{"compound": "Sc4SnSiO4", "space_group": "Cmmm", "method": "r2SCAN meta-GGA", "remark": "doubtful: the cell and its end members may not have kept one structure", "mixing energy relative to Sc2SnO2 and Sc2SiO2 in the I4/mmm structure [meV/atom]": 3.945}